{"formula": "hexagonal GeMgSr2Te", "sg": "P6_3/mmc", "xc": "r2SCAN+rVV10", "total magnetic moment per atom [μB/atom]": 0.00}